| Compound | Symmetry | Theory | Density of states within about 0.4 eV of the Fermi level [states/eV per atom] | Energy of mixing from PdAl and PdGa in the Pm-3m structure [meV/atom] |
|---|---|---|---|---|
| Pd4Al3Ga | Im-3m | r2SCAN+rVV10 | 0.291 | 2.814 |